Computed values

Nb2Ti2CN (Pm) by DFT (r2SCAN) => electron-phonon coupling constant λ 0.485, electrons' mean free path at 300 K 3.520 nm
ZrCu5 (F-43m) by DFT (r2SCAN) => electron-phonon coupling constant λ 0.481, electrons' mean free path at 300 K 3.600 nm